Simulation summary

r2SCAN meta-GGA gives RhPtCd2H2 (No. 123) a net magnetic moment of 0.00 μB/atom. r2SCAN meta-GGA gives Tm2Ir3Cu (No. 166) (remark: 4f moments left out) a net magnetic moment of 0.00 μB/atom. r2SCAN meta-GGA gives Ag2TaNbO6 (P21/c) a net magnetic moment of 0.00 μB/atom. r2SCAN+rVV10 predicts that ScHBr2 (No. 194) has a net magnetic moment of 0.00 μB/atom.